DFT results

| compound | space group | case | theory | result |
|---|---|---|---|---|
| NaSb | P6₃/mmc, #194 | - | GGA-PBEsol | near-Fermi-level density of states (DOS, window half-width ≈ 0.2 eV) 0.703 states/eV per atom; ΔE relative to P21/c 690.3 meV/atom |
| NbCrN2 | P4/mmm | - | GGA-PBEsol | near-Fermi-level density of states (DOS, window half-width ≈ 0.2 eV) 0.452 states/eV per atom; ⟨v_F⟩ 5.954 10⁵ m/s; spin polarization near the Fermi level 2.65 %; maximum local spin moment 2.370 Bohr magnetons |
| ordered Ti₀.₅Zr₀.₅N | P-6m2, #187 | fixed HfZrN₂ cell | GGA-PBEsol | near-Fermi-level density of states (DOS, window half-width ≈ 0.2 eV) 0.316 states/eV per atom; ⟨v_F⟩ 3.837 10⁵ m/s |
| MgZnW₂O₆ | R3, #146 | - | BLYP | near-Fermi-level density of states (DOS, window half-width ≈ 0.2 eV) 0.590 states/eV per atom |
| ordered Hf₀.₅Zr₀.₅N | P-6m2, #187 | - | revPBE | near-Fermi-level density of states (DOS, window half-width ≈ 0.2 eV) 0.281 states/eV per atom |
| ZrNiSi₂ | Pmn2₁, #31 | (010) plane strained biaxially by -1% | GGA-PBEsol | near-Fermi-level density of states (DOS, window half-width ≈ 0.2 eV) 0.289 states/eV per atom; total energy per atom referenced to zero strain 2.332 meV/atom; average in-plane stress (σ_xx + σ_yy)/2 (tensile > 0) -2.660 GPa |
| Hf₂TiNbN₄ | Pmmm, #47 | - | LAK | near-Fermi-level density of states (DOS, window half-width ≈ 0.2 eV) 0.379 states/eV per atom |
| Pd₅TlSe | P4/mmm, #123 | - | r²SCAN | near-Fermi-level density of states (DOS, window half-width ≈ 0.2 eV) 0.436 states/eV per atom |
| Ti₂CO | R-3m, #166 | +2% (11-20) biaxial strain, out-of-plane dimension fixed | LAK | near-Fermi-level density of states (DOS, window half-width ≈ 0.2 eV) 0.414 states/eV per atom |
| TaGa | P4/mmm, #123 | - | r²SCAN | near-Fermi-level density of states (DOS, window half-width ≈ 0.2 eV) 0.395 states/eV per atom; ⟨v_F⟩ 6.670 10⁵ m/s |
| ordered Na₂Mg₀.₅Cd₀.₅ | I422, #97 | - | MS2 | near-Fermi-level density of states (DOS, window half-width ≈ 0.2 eV) 0.454 states/eV per atom |
| ZrTaGe₂ | Pmm2, #25 | -2.4% uniaxial deformation along [010] | GGA-PBEsol | near-Fermi-level density of states (DOS, window half-width ≈ 0.2 eV) 0.577 states/eV per atom; total energy per atom referenced to zero strain 6.678 meV/atom; uniaxial stress (tension positive) -4.731 GPa |